* Ho₂Ni₃Ir [R3̄m]: DFT-r2SCAN shear modulus 55 GPa, Young's modulus 148 GPa
* Y2Al3 [Immm]: DFT-r2SCAN shear modulus 48 GPa, Young's modulus 118 GPa
* CoB12S11O54 [P1]: r2SCAN+rVV10 shear modulus 40 GPa, Young's modulus 90 GPa
* GaAl₂Sb₃ [Cc]: DFT-r2SCAN shear modulus 33 GPa, Young's modulus 83 GPa